| Crystal | Symmetry | Case | Method | Result |
|---|---|---|---|---|
| MgSn2WO6 | R3 | - | r²SCAN | density 5.46 g/cm³; energy above competing phases 74 meV/atom; cohesive energy 5.40 eV/atom |
| Li2B2S5 | Cmcm | temperature: 300 | Boltzmann equation in PET-MAD, on a structure that the potential relaxed and DFT didn't | mean lattice thermal conductivity at 300 K by the Boltzmann equation in a learned potential 2.17 W/(m K); lattice thermal conductivity in its best direction at 300 K by the Boltzmann equation in a learned potential 2.54 W/(m K); lattice thermal conductivity in its worst direction at 300 K by the Boltzmann equation in a learned potential 1.63 W/(m K); ratio of the best direction's lattice thermal conductivity to the worst's at 300 K by the Boltzmann equation in a learned potential 1.56; mean lattice thermal conductivity with one isotope of each element at 300 K by the Boltzmann equation in a learned potential 2.21 W/(m K); mean width of the phonons, as a share of their frequency, at 300 K by the Boltzmann equation in a learned potential 3.0 % |
| monoclinic CsAuP | C2/m | - | r2SCAN+rVV10 | formation energy -0.5 eV per atom |
| Y2Pt2Ge3As | Immm | - | r²SCAN | magnetic moment 0.0 μB per atom |
| tetragonal γ-lithium metaaluminate | - | - | r²SCAN | magnetic moment 0.0 μB per atom |
| orthorhombic Si$_2$Se$_3$Cl$_2$ | Imm2 | - | r2SCAN+D4 | volume 27 Å³ per atom |
| hexagonal CaNi$_5$ | P6/mmm | - | r²SCAN | root-mean-square Fermi velocity 3.31 10⁵ m/s; excess of the majority spin's squared plasma frequency over the minority's 3.9 eV² |
| monoclinic Ge$_3$Cl$_4$F$_4$ | C2 | - | r2SCAN+rVV10 | magnetic moment 0.0 μB per atom |
| orthorhombic BaAu$_2$GeS$_4$ | I222 | - | r2SCAN+rVV10, averaged at 300 K | mean hole mass 0.51 mₑ |
| Ba2NiWO6 | Fm-3m | - | derived from harmonic phonons (r2SCAN+U, with PBE+U's Born charges) | harmonic heat capacity per volume at 298 K by r2SCAN+U 2.52 MJ/(m³·K) |
| K4InBr5 | I4/m | start: r²SCAN | GW (G0W0 from r2SCAN) | theoretical band gap 5.1 eV |
| orthorhombic SrPdGa$_3$ | Cmcm | - | phonons alone in r2SCAN, at 300 K | mean free path of electrons at 300 K in r2SCAN 11.3 nm |